formula & space group & system & method & lattice strain perpendicular to the (0001) planes [%] \\
\hline
ZrMoP & P-62m & -0.8% biaxial strain in the (0001) plane & PBEsol & 0.639 \\
CsKHfF6 & #156 & -2.4% (0001) biaxial strain & PBEsol & 2.285 \\